LiBaAl3N4 (space group P42/m) | DD-r2SCANH with spin-orbit coupling | Eg^dir − Eg (DD-r2SCANH) 0.10 eV
NaSbO3·H2O (space group C2/m, #12) | r2SCAN+rVV10 | magnetic moment per atom 0.00 Bohr magnetons per atom
MoN6Nb3 (space group Pmc21, #26), neutral nitrogen vacancy defect (VN), N-rich | r²SCAN | formation energy 0.89 eV
AlNiRh2 (space group Fm-3m, #225) | r²SCAN | formation energy -0.57 eV atom⁻¹